rev-vdW-DF2//r2SCAN+rVV10 run on (0001) face of β-Si3N4 (6.0 OH + 6.0 NH per nm²) after adsorption of 2.7 HCl per nm², removal of one surface atom as SiCl4(g), periodic surface cell, 1.50 nm² in area (remark: not checked against measurements; a rebuilt layer, which a real surface needn't reach; an upper bound; the starting surface has a lower form) finished: ΔE_removal at the most favorable site found, with any ligands drawn from the surface = 4.62 eV
harmonic transition-state theory on RPBE//rev-vdW-DF2 run on the reaction AlH2* + NiCl2* → AlH2Cl* + NiCl* on Al-terminated NiAl(100) finished: log10(k_f/s⁻¹) at 200 °C, per site at unit coverages = 6.3, log10(k_f/s⁻¹) at 300 °C, per site at unit coverages = 7.3, log10(k_f/s⁻¹) at 400 °C, per site at unit coverages = 8.0
DD-r2SCAN run on α-Al2O3, Pt replacing Al (Pt_Al), total magnetization (μB): 2 for q = -1, 1 for q = -2 (remark: one charge is never the lowest (negative U); such values missed their lab check) finished: emission linewidth at 0 K for electron capture by the -1 charge state = 0.58 eV, free-to-bound emission linewidth at 0 K (hole capture in charge state -2) = 0.61 eV
transition-state theory on rev-vdW-DF2//r2SCAN+rVV10 run on hydroxylated m-HfO2(001) surface with 7.6 nm⁻² of bridging OH, reaction O-AlMeCl* + H2O → O-AlCl(OH)* + CH4 (co-reactant's ligand exchange; following O-H* + AlMe2Cl → O-AlMeCl* + CH4; the grafted Al is bonded to two O and one OH of the surface), simulation box cross-sectional area: 1.06 nm2 (remark: r2SCAN+rVV10 missed its lab check on barriers; the barrier may be largely the molecule's release from another site) finished: log10(k/s⁻¹) from the adsorbed state at 400 °C = 5.8